Task: estimate the r²SCAN result for a (100)-oriented film of InPd₇ (approximately 8 Å thick).
Answer: calculated E_g 0.0 eV

Task: estimate the SevenNet-0 (machine-learned potential) result for tetragonal BeCu₂I₄ [I4̄2m].
Answer: B_0 21 GPa